* atomic H adsorbed on Al-terminated γ-TiAl(110) precovered with 17.5 F per nm², 1.37 nm² cell: rev-vdW-DF2 (remark: the surface itself rearranges; the layer has a lower arrangement that the search missed; the search may have missed a lower arrangement of the layer; may include a further rebuilding of the surface) minimum adsorbate–surface H–Ti distance 1.89 Å, minimum adsorbate–surface H–Al distance 1.96 Å